Computed values

At the r2SCAN+U level, Ca5Co2Sc2O12 (calcium cobalt scandium oxide) (C2, no. 5) shows a Co 3d orbital occupancy per atom of 6.9, a barycentre of the filled part of the Co 3d band referenced to the valence band edge Ev of -3.40 eV, a Sc 3d orbital occupancy per atom of 1.3, a barycentre of the filled part of the Sc 3d band referenced to the valence band edge Ev of -2.33 eV, an O 2p orbital occupancy per atom of 5.1 and a barycentre of the filled part of the O 2p band referenced to the valence band edge Ev of -1.93 eV.
At the r2SCAN+U level, ZnMnSnO4 (zinc manganese tin oxide) (P4_122, no. 91) shows a Sn 5p orbital occupancy per atom of 1.0, a barycentre of the filled part of the Sn 5p band referenced to the valence band edge Ev of -4.96 eV, an O 2p orbital occupancy per atom of 5.2 and a barycentre of the filled part of the O 2p band referenced to the valence band edge Ev of -3.84 eV.
At the r²SCAN level, GdPdSbO6 (P312, no. 149) shows a Gd 5d orbital occupancy per atom of 1.0, a barycentre of the filled part of the Gd 5d band referenced to the valence band edge Ev of -3.11 eV, a Gd 4f orbital occupancy per atom of 7.1, a barycentre of the filled part of the Gd 4f band referenced to the valence band edge Ev of -2.76 eV, a Pd 4d orbital occupancy per atom of 7.8 and a barycentre of the filled part of the Pd 4d band referenced to the valence band edge Ev of -3.55 eV.
According to r²SCAN, Ni5Pt6Sb (Immm) has a Ni 3d orbital occupancy per atom of 8.7, a Ni 3d-band center vs. EF (occupied states) of -1.99 eV, a Pt 5d orbital occupancy per atom of 9.0, a Pt 5d-band center vs. EF (occupied states) of -3.72 eV, a Sb 5s orbital occupancy per atom of 1.6 and a Sb 5s-band center vs. EF (occupied states) of -10.75 eV.
At the r²SCAN level, Ca3Sc2ZrAs6 (C2/m) shows a Sc 3d orbital occupancy per atom of 1.7, a Zr 4d orbital occupancy per atom of 2.8, an As 4s orbital occupancy per atom of 1.7, an As 4s-band center vs. EF (occupied states) of -9.77 eV, an As 4p orbital occupancy per atom of 4.3 and an As 4p-band center vs. EF (occupied states) of -1.62 eV.
At the r2SCAN+U level, Fe10O11F9 (P1, no. 1) shows a Fe 3d orbital occupancy per atom of 5.6, a barycentre of the filled part of the Fe 3d band referenced to the valence band edge Ev of -5.74 eV, an O 2p orbital occupancy per atom of 5.1, a barycentre of the filled part of the O 2p band referenced to the valence band edge Ev of -2.61 eV, a F 2p orbital occupancy per atom of 5.7 and a barycentre of the filled part of the F 2p band referenced to the valence band edge Ev of -4.47 eV.
According to r²SCAN, intermetallic Y2MgCu (Cmcm, no. 63) has an Y 4d orbital occupancy per atom of 2.3, an Y 4d-band center vs. EF (occupied states) of -1.40 eV, a Cu 3d orbital occupancy per atom of 9.7 and a Cu 3d-band center vs. EF (occupied states) of -3.29 eV.
According to r²SCAN, Pd2Pt5P2 (palladium platinum phosphide) (P-1, no. 2) has a Pd 4d orbital occupancy per atom of 9.2, a Pd 4d-band center vs. EF (occupied states) of -2.89 eV, a Pt 5d orbital occupancy per atom of 8.9, a Pt 5d-band center vs. EF (occupied states) of -3.40 eV, a P 3p orbital occupancy per atom of 3.3 and a P 3p-band center vs. EF (occupied states) of -6.05 eV.
According to r2SCAN+rVV10, NaTl2PbBr5 (Cmc21) has a Br 4p orbital occupancy per atom of 5.4 and a barycentre of the filled part of the Br 4p band referenced to the valence band edge Ev of -1.63 eV.
At the r²SCAN level, Y5Rh2 (C2/c) shows an Y 4d orbital occupancy per atom of 2.0, an Y 4d-band center vs. EF (occupied states) of -1.73 eV, a Rh 4d orbital occupancy per atom of 8.4 and a Rh 4d-band center vs. EF (occupied states) of -2.73 eV.
At the r²SCAN level, intermetallic Pd8Cu2Sn (C2/m, no. 12) shows a Pd 4d orbital occupancy per atom of 9.4, a Pd 4d-band center vs. EF (occupied states) of -2.58 eV, a Cu 3d orbital occupancy per atom of 9.8, a Cu 3d-band center vs. EF (occupied states) of -2.02 eV, a Sn 5s orbital occupancy per atom of 1.3 and a Sn 5s-band center vs. EF (occupied states) of -8.25 eV.
At the r2SCAN+rVV10 level, CaPTe3 (P2_1/c, no. 14) shows a P 3p orbital occupancy per atom of 3.2, a barycentre of the filled part of the P 3p band referenced to the valence band edge Ev of -5.53 eV, a Te 5s orbital occupancy per atom of 1.9, a barycentre of the filled part of the Te 5s band referenced to the valence band edge Ev of -10.42 eV, a Te 5p orbital occupancy per atom of 4.5 and a barycentre of the filled part of the Te 5p band referenced to the valence band edge Ev of -1.97 eV.